formula  space group  theory  result
Sc$_{4}$PtAg$_{2}$Ga  R$\bar{3}$m, No. 166  hybrid DFT (HSE06)  V/N 19.2 Å^3/atom
NaSbV$_{4}$O$_{12}$  P$\bar{1}$, No. 2  DFT (r2SCAN)  harmonic mean of the directional hole effective masses 3.820 m0